Computed values

Br3ClORbV (space group P1) | PBEsol | mean nearest-neighbor distance d_NN(Cl) 2.247 angstrom
AuBr2Cl2K2 (space group Cmmm) | r²SCAN | mean nearest-neighbor distance d_NN(Cl) 2.431 angstrom